Calculated properties

Calculations on a surface Zr atom (bonded to 6 O, and to O of the adsorbate; 1.1 Å below the adsorbate-free surface's top heavy atom) beside the adsorbed product of the step O-H* + MoO2Cl2 → O-MoO2Cl* + HCl on hydroxylated monoclinic ZrO2 (001) facet with 7.5 μ-OH groups per nm² (adsorbed at a surface density of 0.93 × 10¹⁴ per cm²) with HSE06 ΔSCF on r2SCAN+rVV10 geometries (remark: its lab check passed, but had no case like this; its calibration, in a metal, may not carry over; the product may have lower forms; less sure for a transition metal in a compound) yield a Zr 3d5/2 core-electron binding energy (CEBE) from the adsorbate-free substrate's vacuum level on a scale anchored to one measured line of 186.56 eV.